Calculated properties

Compound & System & Theory & Cu 3d character of the orbital vacated on vertical ionization [%] & O 2p character of the orbital vacated on vertical ionization [%] & N 2p character of the orbital vacated on vertical ionization [%] & H 1s character of the orbital vacated on vertical ionization [%] & rms radius of the orbital vacated by ionization without geometry relaxation [Å] \\
\hline
gaseous Cu(dmae)2 & name: bis(2-dimethylaminoethoxo)copper & ωB97M-V//ωB97X-D3(BJ) & 37 & 28 & 22 & 6 & 1.9 \\